When a (110) slab of fluorite-type LuH2 (space group Fm-3m) (thickness t = 3.5 Å) is calculated with r2SCAN, the N(E) within ~0.2 eV of EF is 0.265 states/eV per atom.